## Ta3Mo5 (space group No. 65), neutral Mo-on-Ta antisite (site 1 of 2), supercell size: 32 atoms
r2SCAN+SOC results
density of states within about 0.4 eV of the Fermi level: 0.522 states/eV per atom

## TaNiGa (space group No. 187), (11-20) surface, 8.2-Å-thick slab
PBEsol results
density of states within about 0.2 eV of the Fermi level: 0.909 states/eV per atom

## HfRuSb (space group No. 216), (110) surface, 4.4-Å-thick slab
r2SCAN results
surface energy: 1.54 J/m²

## CaPd3Bi (space group No. 74), neutral Bi-on-Ca antisite, 30-atom host supercell, chemical potentials taken from the elemental phases
HSE06 results
remark: doubtful: it includes the strain energy of another functional's geometry
formation energy: 1.60 eV

## MoP2 (space group No. 36), As-for-P substitution (5-fold site), 6.25% As doping
LDA results
density of states within about 0.4 eV of the Fermi level: 0.188 states/eV per atom

## post-perovskite MnGeO3, neutral Ge vacancy, supercell size: 30 atoms
TPSS results
remark: not the ground state
net spin moment of the cell: 26 μB
largest spin moment on one atom: 4.449 μB

## Ta4FeCo (space group No. 97)
PBEsol results
remark: without LO-TO splitting
highest zone-center phonon: 314 cm⁻¹

## HfPtPd2 (space group P4/mmm), neutral Hf-on-Pt antisite, 32-atom cell, from the pure elements
PBEsol results
formation energy: 2.73 eV

## Sr2Pt4Si3 (space group No. 5), neutral Pt-on-Si antisite (5-fold site), supercell size: 36 atoms
r2SCAN results
density of states within about 0.4 eV of the Fermi level: 0.468 states/eV per atom

## Y2NbIr3 (space group No. 194), Ta-for-Y substitution, 1 out of 12
TM results
remark: doubtful: it includes the strain energy of another functional's geometry
substitution energy: 1.62 eV

## RbCu2Br3 (space group No. 63), I-for-Br substitution (4-fold site), 1 out of 12
r2SCAN+D3(BJ) results
calculated widest gap near the Fermi level: 2.232 eV
calculated gap between filled and empty levels: 2.232 eV

## La2IrAg (space group R-3m), (11-20) surface, 12.6 Å film
optB88-vdW results
remark: doubtful: it includes the strain energy of another functional's geometry
surface energy: 1.19 J/m²